Calculated properties

According to r²SCAN, hexagonal Y₂Ir₉B₆ (space group P6/mmm) has a real part of the dielectric function at 633 nm of 6.2 and a dielectric loss factor ε″ at 633 nm wavelength of 13.

At the r²SCAN level, Sc2Ir5GeSi2 (space group P4/mbm) shows a real part of the dielectric function at 633 nm of 9.6 and a dielectric loss factor ε″ at 633 nm wavelength of 14.

At the r²SCAN level, tetragonal BaMg₄Si₃ (space group P4/mmm) shows a real part of the dielectric function at 633 nm of 22 and a dielectric loss factor ε″ at 633 nm wavelength of 16.

According to r²SCAN, Mg4Rh2AgAu (space group R-3m) has a real part of the dielectric function at 633 nm of -8.7 and a dielectric loss factor ε″ at 633 nm wavelength of 11.

According to r²SCAN, hexagonal TiPtP (space group P6̄2m) has a real part of the dielectric function at 633 nm of 9.3 and a dielectric loss factor ε″ at 633 nm wavelength of 25.

According to r²SCAN, hexagonal VMoCo₆ (space group P6̄m2) has a real part of the dielectric function at 633 nm of 1.7 and a dielectric loss factor ε″ at 633 nm wavelength of 64.

According to r²SCAN, monoclinic Ag₂Au₃Sn₂ (space group C2/m) has a real part of the dielectric function at 633 nm of -14 and a dielectric loss factor ε″ at 633 nm wavelength of 21.

At the r²SCAN level, tetragonal MnPt₆Sn (space group P4/mmm) shows a real part of the dielectric function at 633 nm of -2.1 and a dielectric loss factor ε″ at 633 nm wavelength of 32.

At the r2SCAN+U level, trigonal BiFeSbO₆ (space group P312) shows a real part of the dielectric function at 633 nm of 3.6 and a dielectric loss factor ε″ at 633 nm wavelength of 1.5.

At the r²SCAN level, tetragonal Mg₃TaPd₁₂ (space group P4/mmm) shows a real part of the dielectric function at 633 nm of -6.3 and a dielectric loss factor ε″ at 633 nm wavelength of 29.

At the r²SCAN level, AgIn5 (space group P4/mmm) shows a real part of the dielectric function at 633 nm of -38 and a dielectric loss factor ε″ at 633 nm wavelength of 15.

According to r²SCAN, HfTiFe4 (space group F-43m) has a real part of the dielectric function at 633 nm of -1.6 and a dielectric loss factor ε″ at 633 nm wavelength of 33.

At the r²SCAN level, orthorhombic Ti₃PN (space group Cmcm) shows a real part of the dielectric function at 633 nm of -2.2 and a dielectric loss factor ε″ at 633 nm wavelength of 23.

At the r²SCAN level, orthorhombic BaPd₅Ge₂ (space group Immm) shows a real part of the dielectric function at 633 nm of -2.3 and a dielectric loss factor ε″ at 633 nm wavelength of 18.

At the r²SCAN level, monoclinic Au₃InBi (space group P2₁/m) shows a real part of the dielectric function at 633 nm of -16 and a dielectric loss factor ε″ at 633 nm wavelength of 25.

According to r²SCAN, ZrCo2RuB (space group P4/mmm) has a real part of the dielectric function at 633 nm of 19 and a dielectric loss factor ε″ at 633 nm wavelength of 23.

At the r²SCAN level, Sc3Cu4Ga2 (space group P-3m1) shows a real part of the dielectric function at 633 nm of -3.0 and a dielectric loss factor ε″ at 633 nm wavelength of 16.

According to r²SCAN, hexagonal ScRhGe (space group P6̄2m) has a real part of the dielectric function at 633 nm of 5.1 and a dielectric loss factor ε″ at 633 nm wavelength of 12.

According to r²SCAN, tetragonal TaCoGa₅ (space group P4/mmm) has a real part of the dielectric function at 633 nm of 3.5 and a dielectric loss factor ε″ at 633 nm wavelength of 21.

According to r²SCAN, trigonal Ag₇Au₃Sb (space group P3m1) has a real part of the dielectric function at 633 nm of -15 and a dielectric loss factor ε″ at 633 nm wavelength of 11.

According to r²SCAN, Zr2Au3Zn3 (space group R3m) has a real part of the dielectric function at 633 nm of 1.9 and a dielectric loss factor ε″ at 633 nm wavelength of 17.

At the r²SCAN level, rhombohedral YMgPd₄Ga₂ (space group R3̄m) shows a real part of the dielectric function at 633 nm of -9.3 and a dielectric loss factor ε″ at 633 nm wavelength of 6.9.

At the r2SCAN+rVV10 level, BiIn2SbTe4 (space group P2/m) shows a real part of the dielectric function at 633 nm of -14 and a dielectric loss factor ε″ at 633 nm wavelength of 23.

According to r²SCAN, cubic Zr₆Pd₇Al₁₆ (space group Fm3̄m) has a real part of the dielectric function at 633 nm of 6.2 and a dielectric loss factor ε″ at 633 nm wavelength of 25.

According to r²SCAN, orthorhombic Fe₂NiIr (space group Pmmm) has a real part of the dielectric function at 633 nm of 3.4 and a dielectric loss factor ε″ at 633 nm wavelength of 47.

At the r²SCAN level, Mg2PtCu (space group Pmmm) shows a real part of the dielectric function at 633 nm of -17 and a dielectric loss factor ε″ at 633 nm wavelength of 13.

According to r²SCAN, orthorhombic Y₃Al₄ (space group Cmcm) has a real part of the dielectric function at 633 nm of -0.23 and a dielectric loss factor ε″ at 633 nm wavelength of 15.

According to r²SCAN, orthorhombic Y₃IrAg₂ (space group Cmmm) has a real part of the dielectric function at 633 nm of -3.4 and a dielectric loss factor ε″ at 633 nm wavelength of 10.

At the r²SCAN level, tetragonal Pd₇AuTe₂ (space group I4/mmm) shows a real part of the dielectric function at 633 nm of -4.8 and a dielectric loss factor ε″ at 633 nm wavelength of 22.

According to r2SCAN+rVV10, monoclinic Sb₃Te₂Se₂ (space group C2/m) has a real part of the dielectric function at 633 nm of 0.16 and a dielectric loss factor ε″ at 633 nm wavelength of 34.

At the r²SCAN level, orthorhombic La₂IrAuZn₄ (space group Amm2) shows a real part of the dielectric function at 633 nm of -2.0 and a dielectric loss factor ε″ at 633 nm wavelength of 23.

At the r²SCAN level, Nb12RhSn3 (space group Pmmm) shows a real part of the dielectric function at 633 nm of -7.1 and a dielectric loss factor ε″ at 633 nm wavelength of 31.